Computed values

## ZrTi3Se8 [#166]
HSE06+D3(BJ) results
bulk modulus: 44 GPa

## NaLiInGaS4 [#5]
MACE-MPA-0 (machine-learned potential) results
formation energy: -0.90 eV/atom

## AuSbTe2 [#65]
DFT (r2SCAN) results
formation energy: 0.00 eV/atom

## Ru2NiCuAl2 [#99], under 5 GPa pressure
DFT (r2SCAN) results
change in volume: -2.262 %

## lanthanum bismuthide [#123], under 3 GPa pressure
DFT (LDA) results
remark: doubtful
mean Fermi velocity: 3.606 10⁵ m/s

## W4SeTe7 [#156]
rev-vdW-DF2 results
volume: 24.8 Å³/atom

## Ag8Zr [#139]
GFN1-xTB (tight binding) results
volume: 19.6 Å³/atom

## Ta2Pd [#140]
DFT (r2SCAN) results
volume: 17.3 Å³/atom